Calculated properties

compound, space group, method, ΔH_f [eV per atom]
Ba₃Sr₃As₄P₂, #189, r2SCAN, -1.28
CsBe₄As₃, #123, MS0, -0.30